formula  system  theory  remark  stable charge state at the VBM of amorphous Al2O3 [e]  equilibrium defect charge in the n-type limit, EF = EC of amorphous Al2O3 [e]
an O vacancy near the interface of amorphous Al2O3 on amorphous SiO2  0.5 Å into the amorphous SiO2 from interface 1, at a site bonded to 1 Al + 1 Si  r2SCAN meta-GGA  one site in one model; shallow levels aren't counted  2  0.00